r2SCAN shifted to the HSE06 gap predicts that Sr6Sn2O (P21/c) has a real part of the refractive index for E ∥ b at 589 nm of 3.71, a RI at 589 nm (19° from the c axis) of 3.81 and a n(589 nm) at 16° from the a axis of 3.91. r2SCAN+rVV10 shifted to the HSE06 gap gives PdC10N2H10Cl2 (P-1) a RI at 589 nm (vibration direction 39° from b) of 1.68, a RI at 589 nm (38° from the c axis) of 1.97 and a n(589 nm) at 52° from the a axis of 2.00.